Within DFT-r2SCAN, TiNbCu2 (P4mm) is found to have a DOS within ~0.2 eV of E_F of 0.465 states/eV per atom and a Fermi-surface average of v_F of 3.833 10⁵ m/s.

ordered W0.5Mo0.5Si2 (P2) was studied in DFT-PBEsol, where its lattice parameter a equals 4.579 Å, its cell length b equals 6.593 Å and its c equals 7.937 Å.

Within r2SCAN+SOC, the ordered Ta0.5Nb0.5C (11-20) surface (R-3m) (slab thickness = 6.3 Å) is found to have an E_vac − E_F of 4.08 eV.

Within vdW-DF-cx, a two-dimensional structure of Hf3S4Se2 (Cm) (thickness 1 layer) (remark: doubtful) is found to have an IP of 5.97 eV.